Formula & Symmetry & Theory & Magnetic moment [μB per atom] \\
\hline
monoclinic Na2Fe3F8 & C2/m & r2SCAN+U & 0.92 \\
FeNi4Rh & Amm2 & r²SCAN & 1.14 \\
tetragonal Li2CaPaSe4 & I-4m2 & r²SCAN & 0.00 \\
tetragonal Ta2CoAu & P4mm & r²SCAN & 0.00 \\
rhombohedral La2YFe9 & R-3m & r²SCAN & 1.73 \\
hexagonal Cs2BO3 & P6_3/mmc & r²SCAN & 0.17 \\
Ti8VSb2 & Immm & r²SCAN & 0.00 \\
tetragonal neptunium trioxide & I4/mcm & r2SCAN+U & 0.00 \\